RPBE//PBE0-D3(BJ) run on gas-phase reaction Nb((CH3)3CN)(N(CH3)2)3 → NbH((CH3)3CN)(N(CH3)2)2 + CH3NCH2 (remark: not checked against measurements) finished: molar reaction enthalpy at 298 K = 130.7 kJ mol⁻¹
r2SCAN-D4//ωB97X-D3(BJ) run on the gas-phase silylation WBr5 + SiH4 → W(SiH3)Br4 + HBr (remark: not checked against measurements; strong spin-orbit coupling is left out) finished: ΔH of reaction at 298 K = 76.9 kJ mol⁻¹
PBE0-D3(BJ) run on gas-phase reaction Ta(NtBu)(NEt2)3 → Ta(NtBu)H(NEt2)2 + EtN=CHMe (remark: not checked against measurements) finished: enthalpy change of the reaction at 298 K = 172.4 kJ mol⁻¹, reaction entropy at a temperature of 298 K and a pressure of 1 bar = 196 J/(mol K)
PW6B95-D3(BJ)//ωB97X-D3(BJ) run on gas-phase reaction Si(CH3)2(N(CH3)2)2 + SiH(OSiH3)3 → Si(CH3)2(N(CH3)2)(Si(OSiH3)3) + HN(CH3)2, second reactant: a molecular model of a hydride; surface modeled: silica (remark: not checked against measurements) finished: ΔH of reaction at 298 K = 71.0 kJ mol⁻¹
PBE0-D3(BJ) run on gas-phase reaction Zr(NMe2)4 + H2S → Zr(NMe2)3(SH) + HNMe2 (remark: not checked against measurements) finished: enthalpy change of the reaction at 298 K = -49.5 kJ mol⁻¹, reaction entropy at a temperature of 298 K and a pressure of 1 bar = 23 J/(mol K)
PBE0-D3(BJ) run on gas-phase reaction Ti(nPr)(OMe)3 → TiH(OMe)3 + propene (remark: not checked against measurements) finished: enthalpy change of the reaction at 298 K = 124.2 kJ mol⁻¹, reaction entropy at a temperature of 298 K and a pressure of 1 bar = 162 J/(mol K)
PBE0-D3(BJ) run on gas-phase reaction WBr4 → WBr3 + Br (remark: not checked against measurements) finished: molar reaction enthalpy at 298 K = 313.0 kJ mol⁻¹, entropy change on reaction at a temperature of 298 K and a pressure of 1 bar = 141 J/(mol K)
r2SCAN-D4//PBE0-D3(BJ) run on gas-phase reaction CH3C(NH)NH2 → NH2CNH + CH3 (remark: not checked against measurements) finished: molar reaction enthalpy at 298 K = 345.2 kJ mol⁻¹
CCSD(T)//ωB97X-D3(BJ) run on the gas-phase protolysis SiH3N(CH3)2 + N2H4 → SiH3NHNH2 + HN(CH3)2 finished: ΔH of reaction at 298 K = 2.7 kJ mol⁻¹
PW6B95-D3(BJ)//ωB97X-D3(BJ) run on gas-phase reaction Si(CH3)3(OCH3) + C6H5OH → Si(CH3)3(OC6H5) + CH3OH, second reactant: a molecular model of a phenolic hydroxyl; surface modeled: an oxidised carbon mask, or a resist (remark: not checked against measurements) finished: ΔH of reaction at 298 K = 0.6 kJ mol⁻¹
r2SCAN+rVV10//PBE0-D3(BJ) run on the gas-phase reaction Sc(Me-amd)3 → Sc(CH3NC(CH3)NCH2)(Me-amd)2 + H, Me-amd: N,N'-dimethylacetamidinate (remark: not checked against measurements) finished: molar reaction enthalpy at 298 K = 334.3 kJ mol⁻¹
PBE0-D3(BJ)//ωB97X-D3(BJ) run on gas-phase silylation Cu(acac)2 + Si2H6 → Cu(SiH3)(acac) + SiH3OC(CH3)(CHC(CH3)(O)), acac: acetylacetonate (remark: not checked against measurements) finished: ΔH of reaction at 298 K = 88.5 kJ mol⁻¹
r2SCAN-D4//ωB97X-D3(BJ) run on gas-phase reaction Si(CH3)3(NHSi(CH3)3) + SiF(OSiH3)3 → SiF(CH3)3 + Si(CH3)3(NHSi(OSiH3)3), second reactant: a molecular model of a fluoride; surface modeled: silica (remark: not checked against measurements) finished: ΔH of reaction at 298 K = -21.9 kJ mol⁻¹
CCSD(T)//PBE0-D3(BJ) run on the gas-phase reaction CH3CH(CH3)NCHCHNC(CH2)CH3 → CH3CHNCHCHNC(CH2)CH3 + CH3 finished: molar reaction enthalpy at 298 K = 300.1 kJ mol⁻¹
r2SCAN-D4//PBE0-D3(BJ) run on gas-phase reaction Al(N(CH3)2)3 → Al(N(CH3)2)2 + N(CH3)2 (remark: not checked against measurements) finished: molar reaction enthalpy at 298 K = 353.7 kJ mol⁻¹
CCSD(T)//PBE0-D3(BJ) run on gas-phase reaction Sn(iPr)(NMe2)3 + HF → SnF(NMe2)3 + C3H8 (remark: not checked against measurements) finished: enthalpy change of the reaction at 298 K = -78.3 kJ mol⁻¹
CCSD(T)//PBE0-D3(BJ) run on gas-phase reaction cyclo[C(CH2CH3)(SiI3)CHCHCHCH] → cyclo[C(CH2CH3)(SiI2)CHCHCHCH] + I (remark: not checked against measurements) finished: molar reaction enthalpy at 298 K = 292.5 kJ mol⁻¹
PBE0-D3(BJ)//ωB97X-D3(BJ) run on the gas-phase abstraction Ni(tmeda)Cl2 + H → Ni(CH3N(CH3)CH2CHN(CH3)CH3)Cl2 + H2, tmeda: tetramethylethylenediamine (remark: the same calculation in ωB97M-V missed its lab check on transition metals' reaction enthalpies; spin-contaminated) finished: ΔH of reaction at 298 K = -66.5 kJ mol⁻¹
ωB97M-V//ωB97X-D3(BJ) run on gas-phase reaction Al(CH3CH(CH3)O)(CH3)2 + Si(OCH3)(OSiH3)3 → Al(OSi(OSiH3)3)(CH3CH(CH3)O)(CH3) + C2H6, second reactant: a molecular model of a methoxy group; surface modeled: silica (remark: not checked against measurements; the new group bends back onto the metal, which a surface may not allow) finished: ΔH of reaction at 298 K = -222.0 kJ mol⁻¹, Gibbs free energy of reaction at 100 °C and 1 bar = -181.6 kJ mol⁻¹, Gibbs free energy of reaction at 200 °C and 1 bar = -172.2 kJ mol⁻¹, Gibbs free energy of reaction at 300 °C and 1 bar = -162.9 kJ mol⁻¹, Gibbs free energy of reaction at 400 °C and 1 bar = -153.8 kJ mol⁻¹
r2SCAN-D4//PBE0-D3(BJ) run on gas-phase reaction SiH3Br → SiH2 + HBr finished: enthalpy change of the reaction at 298 K = 330.0 kJ mol⁻¹
ωB97M(2)//PBE0-D3(BJ) run on gas-phase reaction BEt3 + H2S → BEt2(SH) + C2H6 (remark: not checked against measurements) finished: enthalpy change of the reaction at 298 K = -85.2 kJ mol⁻¹
RPBE//PBE0-D3(BJ) run on the gas-phase reaction Co(Me-amd)2 → Co(CH3NC(CH3)N)(Me-amd) + CH3, Me-amd: N,N'-dimethylacetamidinate (remark: not checked against measurements; a ground state's spin is unsure) finished: molar reaction enthalpy at 298 K = 207.5 kJ mol⁻¹
PBE0-D3(BJ) run on gas-phase reaction Sb(NEt2)3 → SbH(NEt2)2 + EtN=CHMe (remark: not checked against measurements) finished: enthalpy change of the reaction at 298 K = 93.7 kJ mol⁻¹, reaction entropy at a temperature of 298 K and a pressure of 1 bar = 203 J/(mol K)
ωB97M-V//PBE0-D3(BJ) run on gas-phase reaction Ti(OtBu)4 + H2S → Ti(OtBu)3(SH) + tBuOH (remark: not checked against measurements) finished: enthalpy change of the reaction at 298 K = 38.5 kJ mol⁻¹, Gibbs energy change on reaction at 298 K and 1 bar = 26 kJ mol⁻¹, Gibbs energy change on reaction at 500 K and 1 bar = 15 kJ mol⁻¹, Gibbs energy change on reaction at 700 K and 1 bar = 3 kJ mol⁻¹